## glassy Si0.64B0.36O1.21N0.4
r2SCAN+rVV10 results
remark: a learned potential made the glass
mass density: 2.303 g/cm3
Young's modulus E: 81.2 GPa
mean coordination of the cations: 3.60
avg. bond length: 1.584 Å
formation energy per atom (E_form): -2.27 eV atom⁻¹